## ZnAsP (No. 8), lattice fixed to that of HgAsP
DFT-HSE06 results
calculated minimum direct energy gap: 0.616 eV